First-principles data

* AcAu2Si2 [I4/mmm]: DFT (r2SCAN) net spin moment 0.00 μB per atom
* tetragonal Mn$_2$Pt$_2$Si [I4/mmm]: DFT (r2SCAN) largest atom-resolved magnetic moment 3.85 μ_B, saturation magnetic polarisation J$_s$ 0.00 T, absolute spin polarisation at the Fermi level 0.0 %, E(lowest non-FM order) − E(FM) -346 meV per magnetic atom